DFT results

With r2SCAN, we obtain for ZnGa4N5 (I-4) a compression modulus of 183 GPa.